compound, case, functional, remark, result
reaction CH3C(CH2)O* + O* → CH3C(CH)O* + OH* on the Mo(110) surface, -, harmonic transition-state theory on r2SCAN+rVV10//rev-vdW-DF2, the same calculation in rev-vdW-DF2 missed its lab check on barriers, "log10 of the forward rate constant in s⁻¹ (200 °C, per site at unit coverages) -0.5; log10 of the forward rate constant in s⁻¹ (300 °C, per site at unit coverages) 1.9; log10 of the forward rate constant in s⁻¹ (400 °C, per site at unit coverages) 3.5; log10 of the backward rate constant in s⁻¹ (300 °C, per site at unit coverages) 7.2"
the reaction Ru(Me-amd)2(CO)* → Ru(Me-amd)2* + CO* on Ru/Si-terminated CsCl-type RuSi(110), "Me-amd: N,N'-dimethylacetamidinate", harmonic transition-state theory on optB88-vdW//rev-vdW-DF2, the same calculation in rev-vdW-DF2 missed its lab check on barriers, "log10 of the forward rate constant in s⁻¹ (200 °C) 0.7; log10 of the forward rate constant in s⁻¹ (300 °C) 3.0; log10 of the forward rate constant in s⁻¹ (400 °C) 4.5; log10 of the backward rate constant in s⁻¹ (300 °C, per site at unit coverages) -0.3"